{"compound": "Zr3HfCu2", "space_group": "P4/mmm, no. 123", "method": "HSE06", "calculated band gap Eg [eV]": 0.00}
{"compound": "MgCdSeS", "space_group": "Pmm2, no. 25", "system": "-2.25% biaxial (001) strain at constant perpendicular cell length", "method": "r2SCAN", "calculated band gap Eg [eV]": 1.27}
{"compound": "MgHgZn2S4", "space_group": "R3m, no. 160", "method": "HSE06", "calculated band gap Eg [eV]": 1.95}
{"compound": "Ru2Pt", "space_group": "P-62m", "system": "on the lattice of Ru2Ni", "method": "HSE06", "calculated band gap Eg [eV]": 0.00}
{"compound": "LaIr3Cu2", "space_group": "P6/mmm, no. 191", "method": "SG4", "calculated band gap Eg [eV]": 0.00}
{"compound": "Hf3ZrN4", "space_group": "Pmm2, no. 25", "system": "keeping the Hf3TiN4 lattice", "method": "rev-vdW-DF2", "calculated band gap Eg [eV]": 0.00}
{"compound": "Ni4TeS3", "space_group": "Pm, no. 6", "method": "r2SCAN", "calculated band gap Eg [eV]": 0.00}
{"compound": "Sr2Ca2As2S", "space_group": "I4/mmm, no. 139", "method": "HSE06", "calculated band gap Eg [eV]": 1.45}
{"compound": "YTaO4", "space_group": "I41/amd", "method": "HSE06", "calculated band gap Eg [eV]": 6.02, "experiment": "YTaO4 (phase not stated): optical gap = 5.0 eV (luminescence excitation spectrum)"}
{"compound": "Mg2SeS", "space_group": "Pmc2_1, no. 26", "method": "DSH", "calculated band gap Eg [eV]": 4.84}
{"compound": "Sc2NbSiO7", "space_group": "Cm, no. 8", "method": "TPSS", "remark": "doubtful: a missing or small moment may come from starting with too little spin, or none", "calculated band gap Eg [eV]": 0.00}
{"compound": "Ti3Zr", "space_group": "P-6m2, no. 187", "system": "keeping the Sc3Zr lattice", "method": "HISS+SOC", "calculated band gap Eg [eV]": 0.00, "experiment": "unstrained Ti0.75Zr0.25 (alloy, α (hcp), P63/mmc): band gap = 0 eV (a metal, no gap)"}
{"compound": "MgSn2S2Se", "space_group": "Immm", "system": "on the lattice of MgPb2S2Se", "method": "SCAN0", "calculated band gap Eg [eV]": 1.30}
{"compound": "Cu2HgGeS2Te2", "space_group": "C2, no. 5", "method": "HISS", "calculated band gap Eg [eV]": 1.18}
{"compound": "RbHSe", "space_group": "P2_1/m, no. 11", "method": "DD-RSH-CAM", "calculated band gap Eg [eV]": 5.07}
{"compound": "gamma-Ca2SiO4", "space_group": "Pnma", "method": "TASK", "calculated band gap Eg [eV]": 6.80}